Simulation summary

DFT (PBEsol) predicts that tetragonal ZnLiRbTe2 (I-4m2, tetragonal) (using the KLiZnTe2 cell parameters) has a Hill-averaged shear modulus G_H of 15.48 GPa, an E_Hill of 39.21 GPa, an elastic tensor component C11 of 60.40 GPa, an elastic tensor component C12 of 11.05 GPa and an elastic tensor component C13 of 17.07 GPa.
PET-OMat-S (machine-learned potential) predicts that tetragonal NiCo2Mn (I-4m2, tetragonal) has a Hill-averaged shear modulus G_H of 123.5 GPa, an E_Hill of 281.9 GPa, an elastic tensor component C11 of 231.4 GPa, an elastic tensor component C12 of 92.19 GPa, an elastic tensor component C13 of 86.48 GPa and an elastic tensor component C33 of 191.1 GPa.
SevenNet-l3i5 (machine-learned potential) gives tetragonal AgRbCs4O2Se (P4/mmm, tetragonal) a Hill-averaged shear modulus G_H of 6.76 GPa, an E_Hill of 18.18 GPa, an elastic tensor component C11 of 32.35 GPa, an elastic tensor component C12 of 8.70 GPa, an elastic tensor component C13 of 12.22 GPa and an elastic tensor component C33 of 50.29 GPa.
EAM (force field) gives W5Ag3 (C2/m) a Hill-averaged shear modulus G_H of 87.06 GPa, an E_Hill of 233.3 GPa, a Poisson's ratio ν_H in the Hill approximation of 0.340, an aggregate compressional wave velocity V_P of 4.857 km/s, a transverse acoustic velocity v_T in polycrystalline form of 2.392 km/s and a Debye characteristic temperature from elastic data of 311.3 K.
MACE-MPA-0 (machine-learned potential) predicts that Sr2Rh4NiSn3 (P-4m2) has a Hill-averaged shear modulus G_H of 18.94 GPa, an E_Hill of 52.61 GPa, an elastic tensor component C11 of 102.3 GPa, an elastic tensor component C12 of 50.47 GPa, an elastic tensor component C13 of 77.39 GPa and an elastic tensor component C33 of 120.9 GPa.
MACE-MPA-0 (machine-learned potential) predicts that hexagonal Co3Pd (P-6m2, hexagonal) has a Hill-averaged shear modulus G_H of 86.74 GPa, an E_Hill of 225.9 GPa, an elastic tensor component C11 of 322.9 GPa, an elastic tensor component C12 of 147.2 GPa, an elastic tensor component C13 of 104.4 GPa and an elastic tensor component C33 of 354.9 GPa.
PET-OMat-S (machine-learned potential) gives orthorhombic Ir2VTa3 (Fmm2, orthorhombic) a Hill-averaged shear modulus G_H of 54.14 GPa, an E_Hill of 150.3 GPa, a Poisson's ratio ν_H in the Hill approximation of 0.388, an aggregate compressional wave velocity V_P of 4.312 km/s, a transverse acoustic velocity v_T in polycrystalline form of 1.845 km/s and a Debye characteristic temperature from elastic data of 241.3 K.
PET-MAD-S 1.6 (machine-learned potential) gives orthorhombic Ga3Zr2 (Cmcm, orthorhombic) a Hill-averaged shear modulus G_H of 64.37 GPa, an E_Hill of 162.9 GPa, a Poisson's ratio ν_H in the Hill approximation of 0.265, an aggregate compressional wave velocity V_P of 5.329 km/s, a transverse acoustic velocity v_T in polycrystalline form of 3.012 km/s and a Debye characteristic temperature from elastic data of 378.2 K.
EAM (force field) predicts that orthorhombic Pt4CoFe5 (Cmmm, orthorhombic) has a Hill-averaged shear modulus G_H of 50.15 GPa, an E_Hill of 138.4 GPa, a Poisson's ratio ν_H in the Hill approximation of 0.380, an aggregate compressional wave velocity V_P of 4.172 km/s, a transverse acoustic velocity v_T in polycrystalline form of 1.834 km/s and a Debye characteristic temperature from elastic data of 265.9 K.
r2SCAN+rVV10 predicts that monoclinic iron dibromide (FeBr2) (C2/m, monoclinic) (remark: not the ground state) has a Hill-averaged shear modulus G_H of 9.28 GPa, an E_Hill of 24.77 GPa, a maximum local spin moment of 3.604 μB and a Poisson's ratio ν_H in the Hill approximation of 0.334. Experimentally, FeBr2 (CdI2 type, P-3m1) has an ordered moment of 4.4 μB (for Fe, extrapolated to 0 K).
SevenNet-l3i5 (machine-learned potential) predicts that cubic Sc4NO3 (Pm-3m, cubic) has a Hill-averaged shear modulus G_H of 84.14 GPa, an E_Hill of 219.2 GPa, an elastic tensor component C11 of 358.1 GPa, an elastic tensor component C12 of 99.07 GPa, an elastic tensor component C44 of 62.59 GPa and a Poisson's ratio ν_H in the Hill approximation of 0.303.
PET-OMAD-S (machine-learned potential) gives tetragonal Cu4PdCa5 (P4/mmm, tetragonal) a Hill-averaged shear modulus G_H of 21.32 GPa, an E_Hill of 55.25 GPa, an elastic tensor component C11 of 68.07 GPa, an elastic tensor component C12 of 34.34 GPa, an elastic tensor component C13 of 33.52 GPa and an elastic tensor component C33 of 66.96 GPa.
MACE-MPA-0 (machine-learned potential) gives orthorhombic Al3AgNiRh (Amm2, orthorhombic) a Hill-averaged shear modulus G_H of 43.31 GPa, an E_Hill of 118.3 GPa, a Poisson's ratio ν_H in the Hill approximation of 0.366, an aggregate compressional wave velocity V_P of 5.420 km/s, a transverse acoustic velocity v_T in polycrystalline form of 2.493 km/s and a Debye characteristic temperature from elastic data of 347.7 K.
rev-vdW-DF2 gives trigonal Sr2TeCl2 (P-3m1, trigonal) a Hill-averaged shear modulus G_H of 17.06 GPa, an E_Hill of 44.23 GPa, an elastic tensor component C11 of 54.76 GPa, an elastic tensor component C12 of 26.66 GPa and an elastic tensor component C13 of 28.48 GPa.
MACE-MPA-0 (machine-learned potential) predicts that CdSnZn2Te4 (C2/m) has a Hill-averaged shear modulus G_H of 15.89 GPa, an E_Hill of 42.70 GPa, a Poisson's ratio ν_H in the Hill approximation of 0.343, an aggregate compressional wave velocity V_P of 3.159 km/s, a transverse acoustic velocity v_T in polycrystalline form of 1.543 km/s and a Debye characteristic temperature from elastic data of 171.8 K.
r2SCAN+rVV10 predicts that trigonal Ni2ZnBr6 (P-31m, trigonal) has a Hill-averaged shear modulus G_H of 14.73 GPa, an E_Hill of 37.45 GPa, an elastic tensor component C11 of 86.88 GPa, an elastic tensor component C12 of 26.63 GPa, an elastic tensor component C13 of 9.02 GPa and an elastic tensor component C33 of 27.34 GPa.